First-principles data

Zr5HfN3 (space group Cmmm), (061) surface plane
functional: r2SCAN
γ_surf: 2.07 J/m²